Relaxed structures from a DFT study of Si2Cl6 adsorbed on Ge(100)-(2×1), with one H on each dimer atom

They can include metastable forms and reference structures, such as a clean host or a free molecule. Learned potentials proposed many of the starting structures, and made any amorphous part.

A slab (Cl6Ge56H24Si2), relaxed in r2SCAN+rVV10 with the first 32 atoms held:
88
Lattice="11.3135 0 0 0 11.3135 0 0 0 32" pbc="T T F"
H 3.677 0.849 5.007
H 9.331 0.846 5
H 4.808 1.98 5.007
H 10.467 1.982 5
H 0.846 3.674 5
H 6.505 3.677 5.007
H 1.982 4.811 5
H 7.637 4.808 5.007
H 3.674 6.503 5
H 9.334 6.505 5.007
H 4.811 7.639 5
H 10.465 7.637 5.007
H 0.849 9.334 5.007
H 6.503 9.331 5
H 1.98 10.465 5.007
H 7.639 10.467 5
Ge 2.828 0 5.937
Ge 8.485 0 5.937
Ge 0 2.828 5.937
Ge 5.657 2.828 5.937
Ge 2.828 5.657 5.937
Ge 8.485 5.657 5.937
Ge 0 8.485 5.937
Ge 5.657 8.485 5.937
Ge 1.414 1.414 7.352
Ge 7.071 1.414 7.352
Ge 4.243 4.243 7.352
Ge 9.899 4.243 7.352
Ge 1.414 7.071 7.352
Ge 7.071 7.071 7.352
Ge 4.243 9.899 7.352
Ge 9.899 9.899 7.352
Ge 11.292 0.021 8.759
Ge 8.506 2.807 8.759
Ge 2.807 2.852 8.755
Ge 0.023 5.635 8.757
Ge 5.635 5.679 8.76
Ge 2.851 8.462 8.76
Ge 8.462 8.506 8.755
Ge 5.679 11.29 8.757
Ge 4.244 1.418 10.079
Ge 7.07 4.244 10.087
Ge 9.896 7.069 10.079
Ge 1.415 9.899 10.086
Ge 9.9 1.414 10.253
Ge 1.421 4.246 10.251
Ge 4.243 7.07 10.259
Ge 7.067 9.892 10.251
Ge 2.833 0.005 11.441
Ge 5.653 2.829 11.447
Ge 8.484 5.66 11.447
Ge 11.309 8.481 11.441
Ge 0.007 2.834 11.703
Ge 2.835 5.654 11.723
Ge 5.659 8.479 11.723
Ge 8.479 11.307 11.703
Ge 1.5 1.342 12.993
Ge 6.988 1.487 12.991
Ge 4.331 4.158 13.021
Ge 9.827 4.326 12.991
Ge 7.156 6.982 13.021
Ge 1.323 7.146 13.002
Ge 9.971 9.814 12.993
Ge 4.168 9.991 13.002
Ge 7.978 3.335 14.241
Ge 2.265 9.049 14.207
Ge 0.506 10.808 14.242
Ge 5.131 0.535 14.269
Ge 3.359 2.293 14.271
Ge 6.22 5.094 14.267
Ge 10.779 6.183 14.27
Ge 9.021 7.954 14.271
H 5.523 0.165 15.709
H 2.974 2.659 15.716
H 8.356 2.957 15.684
H 5.897 5.417 15.73
H 11.148 5.791 15.709
H 8.655 8.339 15.715
H 2.624 8.69 15.659
H 0.136 11.177 15.686
Cl 3.008 5.934 16.469
Cl 5.391 8.315 16.466
Si 3.909 7.416 17.545
Cl 2.814 10.881 17.648
Cl 0.445 8.514 17.665
Si 2.326 9.005 18.281
Cl 4.777 6.549 19.171
Cl 2.335 9.015 20.318

A slab (Cl6Ge56H24Si2), relaxed in r2SCAN+rVV10 with the first 32 atoms held:
88
Lattice="11.3135 0 0 0 11.3135 0 0 0 32" pbc="T T F"
H 3.677 0.849 5.007
H 9.331 0.846 5
H 4.808 1.98 5.007
H 10.467 1.982 5
H 0.846 3.674 5
H 6.505 3.677 5.007
H 1.982 4.811 5
H 7.637 4.808 5.007
H 3.674 6.503 5
H 9.334 6.505 5.007
H 4.811 7.639 5
H 10.465 7.637 5.007
H 0.849 9.334 5.007
H 6.503 9.331 5
H 1.98 10.465 5.007
H 7.639 10.467 5
Ge 2.828 0 5.937
Ge 8.485 0 5.937
Ge 0 2.828 5.937
Ge 5.657 2.828 5.937
Ge 2.828 5.657 5.937
Ge 8.485 5.657 5.937
Ge 0 8.485 5.937
Ge 5.657 8.485 5.937
Ge 1.414 1.414 7.352
Ge 7.071 1.414 7.352
Ge 4.243 4.243 7.352
Ge 9.899 4.243 7.352
Ge 1.414 7.071 7.352
Ge 7.071 7.071 7.352
Ge 4.243 9.899 7.352
Ge 9.899 9.899 7.352
Ge 11.291 0.022 8.76
Ge 8.51 2.804 8.756
Ge 2.806 2.85 8.758
Ge 0.022 5.634 8.756
Ge 5.635 5.679 8.759
Ge 2.848 8.465 8.758
Ge 8.463 8.507 8.759
Ge 5.679 11.291 8.756
Ge 4.245 1.414 10.081
Ge 7.075 4.238 10.079
Ge 9.9 7.068 10.082
Ge 1.413 9.901 10.089
Ge 9.9 1.414 10.258
Ge 1.411 4.243 10.253
Ge 4.24 7.073 10.252
Ge 7.071 9.903 10.253
Ge 2.832 0.003 11.447
Ge 5.664 2.825 11.441
Ge 8.489 5.649 11.441
Ge 11.31 8.482 11.447
Ge 8.482 0.003 11.718
Ge 11.311 2.832 11.718
Ge 2.825 5.658 11.709
Ge 5.656 8.488 11.709
Ge 1.504 1.345 13.004
Ge 6.989 1.499 13.014
Ge 4.327 4.161 12.984
Ge 9.814 4.324 13.014
Ge 7.152 6.986 12.984
Ge 1.329 7.15 13.005
Ge 9.969 9.809 13.004
Ge 4.164 9.984 13.005
Ge 6.179 5.135 14.247
Ge 0.542 10.771 14.218
Ge 5.122 0.535 14.269
Ge 3.37 2.311 14.259
Ge 7.941 3.372 14.268
Ge 10.778 6.191 14.269
Ge 9.002 7.943 14.259
Ge 2.304 9.009 14.262
H 5.488 0.158 15.715
H 3.022 2.727 15.694
H 8.297 3.017 15.719
H 5.796 5.518 15.687
H 11.155 5.826 15.715
H 8.586 8.292 15.693
H 2.665 8.649 15.713
H 0.16 11.154 15.658
Cl 0.023 2.676 16.565
Cl 8.639 11.294 16.564
Cl 2.267 0.431 17.66
Cl 10.88 9.048 17.662
Si 0.423 1.246 17.964
Si 10.067 10.893 17.964
Cl 0.436 2.152 19.788
Cl 9.159 10.881 19.787

A slab (Cl6Ge56H24Si2), relaxed in r2SCAN+rVV10 with the first 32 atoms held:
88
Lattice="11.3135 0 0 0 11.3135 0 0 0 32" pbc="T T F"
H 3.677 0.849 5.007
H 9.331 0.846 5
H 4.808 1.98 5.007
H 10.467 1.982 5
H 0.846 3.674 5
H 6.505 3.677 5.007
H 1.982 4.811 5
H 7.637 4.808 5.007
H 3.674 6.503 5
H 9.334 6.505 5.007
H 4.811 7.639 5
H 10.465 7.637 5.007
H 0.849 9.334 5.007
H 6.503 9.331 5
H 1.98 10.465 5.007
H 7.639 10.467 5
Ge 2.828 0 5.937
Ge 8.485 0 5.937
Ge 0 2.828 5.937
Ge 5.657 2.828 5.937
Ge 2.828 5.657 5.937
Ge 8.485 5.657 5.937
Ge 0 8.485 5.937
Ge 5.657 8.485 5.937
Ge 1.414 1.414 7.352
Ge 7.071 1.414 7.352
Ge 4.243 4.243 7.352
Ge 9.899 4.243 7.352
Ge 1.414 7.071 7.352
Ge 7.071 7.071 7.352
Ge 4.243 9.899 7.352
Ge 9.899 9.899 7.352
Ge 11.291 0.021 8.758
Ge 2.808 2.849 8.758
Ge 8.507 2.805 8.757
Ge 0.021 5.636 8.758
Ge 5.635 5.68 8.757
Ge 2.851 8.463 8.757
Ge 8.462 8.508 8.758
Ge 5.68 11.29 8.758
Ge 4.244 1.412 10.084
Ge 7.071 4.242 10.081
Ge 9.899 7.074 10.085
Ge 1.415 9.899 10.082
Ge 9.897 1.411 10.253
Ge 1.414 4.242 10.251
Ge 4.245 7.074 10.253
Ge 7.071 9.9 10.257
Ge 5.66 2.827 11.443
Ge 8.483 5.658 11.442
Ge 0 8.489 11.446
Ge 2.829 11.31 11.446
Ge 8.485 -0.001 11.719
Ge -0.001 2.826 11.707
Ge 2.83 5.659 11.706
Ge 5.657 8.487 11.718
Ge 1.493 1.331 12.996
Ge 6.989 1.498 13.008
Ge 4.323 4.162 12.992
Ge 9.819 4.324 12.992
Ge 7.153 6.988 13.006
Ge 1.336 7.154 12.996
Ge 9.983 9.818 13.011
Ge 4.16 9.981 13.011
Ge 5.113 0.545 14.255
Ge 3.35 2.306 14.251
Ge 7.956 3.368 14.255
Ge 6.185 5.12 14.255
Ge 10.792 6.179 14.25
Ge 9.03 7.94 14.253
Ge 2.294 9.015 14.263
Ge 0.538 10.783 14.264
H 5.471 0.195 15.704
H 2.977 2.682 15.695
H 8.335 3.024 15.704
H 5.805 5.467 15.703
H 11.165 5.803 15.695
H 8.669 8.289 15.702
H 2.649 8.636 15.711
H 0.186 11.161 15.712
Cl 8.453 0.082 16.486
Cl 5.712 8.414 16.517
Si 8.16 10.406 18.241
Si 6.049 9.405 18.262
Cl 9.603 8.991 18.473
Cl 4.616 10.825 18.525
Cl 8.261 0.413 19.784
Cl 5.98 8.085 19.808
